Calculated properties

DFT-r2SCAN predicts that Zr5Si2Sb2 (space group #64) has a product of resistivity and electron mean free path along the least favourable axis of 48.8 ×10⁻¹⁶ Ω m².
DFT-r2SCAN gives Ti2Ir5Ge (space group #55) a product of resistivity and electron mean free path along the least favourable axis of 38.4 ×10⁻¹⁶ Ω m².
DFT-r2SCAN gives Hf2Ti3Si4 (space group #14) a product of resistivity and electron mean free path along the least favourable axis of 23.5 ×10⁻¹⁶ Ω m².
DFT-r2SCAN gives Sc3PdGe3 (space group #12) a product of resistivity and electron mean free path along the least favourable axis of 34.7 ×10⁻¹⁶ Ω m².
DFT-r2SCAN predicts that CaRhAuSi2 (space group #119) has a product of resistivity and electron mean free path along the least favourable axis of 13.9 ×10⁻¹⁶ Ω m².
DFT-r2SCAN gives Fe2RhIr9 (space group #123) a product of resistivity and electron mean free path along the least favourable axis of 14.0 ×10⁻¹⁶ Ω m².
DFT-r2SCAN gives Zn2InAl2 (space group I4/mmm) a product of resistivity and electron mean free path along the least favourable axis of 21.6 ×10⁻¹⁶ Ω m².
r²SCAN+rVV10 gives CoPd3Te8 (space group #12) a product of resistivity and electron mean free path along the least favourable axis of 35.0 ×10⁻¹⁶ Ω m².